HSE06+SOC run on rock-salt LaN in Fm-3m, holes finished: highest power factor over relaxation time (with a coefficient of at least 100 microvolt per K, 300 K) = 21 ×10¹⁰ W/(m K² s)
r2SCAN run on CuAgAu2 in P4/mmm, tetragonal, 197Au Mössbauer resonance finished: quadrupole splitting (Au) = 0.61 mm/s, field gradient Vzz (Au) = 5.77 ×10²¹ V/m², field gradient's asymmetry (Au) = 0.00